{"formula": "monoclinic HfO₂", "sg": "P2₁/c", "case": "(Hᵢ + In_Hf) complex, charge -1, spin 1/2, about C1 symmetry, nucleus: Hf with 7 O at 2.04 to 2.24 Å, 3.54 Å from the atom with the most spin", "xc": "PBEsol on HSE06 geometries", "remark": "hardly checked against measurements for such a metal; this charge is never the stable one; the orbital term is left out, and may be large; the isotropic part lacks core polarization", "isotropic hyperfine coupling constant of ¹⁷⁷Hf [MHz]": 12.1, "dipolar ¹⁷⁷Hf hyperfine coupling constant T (A∥ = a_iso + 2T) [MHz]": -0.42}